ferroelectric LiTaO3 (space group R3c), Mo substituting for Ta, 1 in 8 by DFT-PBE (remark: doubtful) → maximum atom-resolved spin moment 0.727 μB
GaNO4 (space group I-4), tin at the gallium position (Sn_Ga), 1 in 4 by PBE+D3(BJ) → total spin moment per cell 1 μB, maximum atom-resolved spin moment 0.312 μB
ordered Si0.5Ge0.5 (space group P-6m2) by DFT-PBE (remark: doubtful: it includes the strain energy of another functional's geometry) → formation energy from the elements 0.04 eV/atom
ordered W0.5Mo0.5Si2 (space group P4/mmm) by DFT-r2SCAN → lattice parameter a 3.208 Å, c lattice constant 7.812 Å, density 8.097 g/cm^3, mean distance to the closest neighbouring atom 2.589 Å, shortest interatomic distance d_min 2.571 Å
NaAgN2O4 (space group Cm), carbon at the nitrogen position (C_N) (site 2 of 2), 25% C by rSCAN → total spin moment per cell 1 μB, maximum atom-resolved spin moment 0.158 μB
LuN, (001) slab, about 10 Å thick by PW91 → EA 2.96 eV
ScIn4GaN6 (space group P3m1), tin at the indium position (Sn_In) (site 2 of 4), 1 in 12 by DFT-PBE (remark: doubtful: it includes the strain energy of another functional's geometry) → substitution energy 0.41 eV
ordered Mg0.25Cd0.25Zn0.5S (space group P3m1), (11-20) facet, 3.9 Å film by HSE06@PBE → theoretical band gap 3.99 eV